RhV₂W in P4/mmm, (110) surface plane, 6.4 Å film; HSE06 (remark: doubtful: it includes the strain energy of another functional's geometry); surface energy per unit area 2.82 J/m²
YIrPtSi2 in P4/nmm, (100) surface, 6.1 Å film; PET-MAD-S 1.6 (machine-learned potential); surface energy per unit area 1.82 J/m²
Nb₂RuSi₂ in P4/mbm, (100) surface plane, 6.1 Å film; PBEsol+DMFT; largest long-lived d-shell local moment in the paramagnetic state 0.151 Bohr magnetons; largest instantaneous d-electron local moment 1.764 Bohr magnetons; quasiparticle mass renormalisation 1.121
CaInN in P4/nmm; LDA; DOS within ~0.4 eV of E_F 0.155 states/eV per atom
titanium disulfide (TiS₂) in P3̄m1, Cu(Ti), 1 in 9; rVV10; lattice parameter a 3.443 Å; cell parameter along the c axis 5.650 Å; ⟨d_NN⟩ (dopant site, 6-fold coordination) 2.444 Å; per-atom volume change ΔV/V_0 -1.087 %
In₅Rh₂ in C2/m; r²SCAN; formation energy per atom -0.35 eV atom⁻¹
Co5CuGa4 in P4/mmm, (110) surface, 8.0 Å film; HSE06; DOS within ~0.2 eV of E_F 0.157 states/eV per atom; spin polarisation of the electronic states near the Fermi level 53.82 %; maximum local spin moment 1.970 Bohr magnetons
magnesium oxide (MgO), Rh(Mg), 1 in 27; DD-r2SCANH (remark: doubtful); calculated maximum bandgap in the neighbourhood of the Fermi energy 4.809 eV; vs observed: undoped MgO (Fm-3m): band gap 7.8 eV (direct)
NiRhTaZn in I4̄m2, W(Ta), 1 in 8; r²SCAN; lattice parameter a 3.875 Å; cell parameter along the c axis 7.254 Å; ⟨d_NN⟩ (dopant site, 12-fold coordination) 2.663 Å; per-atom volume change ΔV/V_0 -0.416 %
ClHNiO in P6₃mc, (112̄0) surface plane, 6.6 Å film; HISS; IP 8.46 eV
Pd5Ni in P4/mmm, (101) surface, 5.3 Å film; PBEsol+SOC; work function 5.06 eV
calcium hexafluorotitanate (CaTiF₆) in Fm3̄m, (110) surface plane, 11.6 Å film; r²SCAN; IP 9.15 eV